Compound  Space group  Case  Functional  Volume [Å³/atom]
orthorhombic Mo-W-Al compound MoW2Al6  #21  under an applied pressure of 6 GPa  EAM (force field)  15.7